Computed values

An O atom (neighbours Ga at 1.82 Å (which has 4 O), Zn at 2.02 Å (5 O), In at 2.14 Å (6 O); 2.63 Å from the defect) at an O vacancy holding one H (charge -1; as H on metal; the missing O was bonded to 1 In, 1 Ga and 1 Zn; nearest metals Zn at 1.9 Å, In at 2.2 Å, Ga at 2.4 Å, Ga at 3.0 Å and Ga at 3.4 Å) in amorphous 2:1:1 indium-gallium-zinc oxide was studied in DFT (r2SCAN) (remark: such values missed their lab check; a learned potential made the glass; metals trap two of the electrons, and in HSE06 such forms are almost never as stable as charge +1; includes a lasting rearrangement of the glass), where its C_Q(¹⁷O) equals 4.78 MHz and its electric field gradient asymmetry parameter equals 0.81.